r²SCAN+U gives Mn2O(PO4) in Pnnm a net spin moment of 0.00 μ_B/atom.

DFT (r2SCAN) predicts that cupromolybdite (Mo2Cu3O9) has a bulk modulus of 57 GPa.

DFT (r2SCAN) gives rhombohedral Cr8InCu3S16 in R3m a Cu 3d contribution to N(EF) in states per eV per Cu atom of 0.48, an In 5s contribution to N(EF) in states per eV per In atom of 0.002, an In 5p contribution to N(EF) in states per eV per In atom of 0.009, a Cr 3d contribution to N(EF) in states per eV per Cr atom of 0.24 and a S 3p contribution to N(EF) in states per eV per S atom of 0.27.

r²SCAN+rVV10 gives trigonal NpTl2Br6 in P-31m a conduction-band effective mass parallel to the ab plane of 25 mₑ and an electron effective mass me* along the c direction of 29 mₑ.

r²SCAN+rVV10 gives monoclinic SnLaKSe4 in P21 an average atomic basin volume of potassium from Bader analysis of 22.4 Å³, an average atomic basin volume of lanthanum from Bader analysis of 22.4 Å³, an average atomic basin volume of tin from Bader analysis of 19.8 Å³ and an average atomic basin volume of selenium from Bader analysis of 38.4 Å³.

DFT (r2SCAN) gives UNi2Si2 in I4/mmm a g(EF) of 0.56 per eV per atom.

DFT (r2SCAN) gives triclinic MoCs2As2O9 in P-1 a formation energy per atom of -1.82 eV atom⁻¹.

DFT (r2SCAN) predicts that tetragonal Al2TaSc in P4/mmm has an ε2 at 3 eV excluding the intraband (Drude) term of 15 and an ε2 at 5 eV excluding the intraband (Drude) term of 7.4.